Calculated properties

wurtzite gallium nitride in No. 186, P dopant on a Ga site, charge +2, C3v symmetry, local vibrational mode: the 3rd highest of 5, mainly a stretch of N-P | RPBE at r2SCAN's lattice (remark: may lie within the host's longitudinal optical band) | harmonic vibrational frequency 780 cm^-1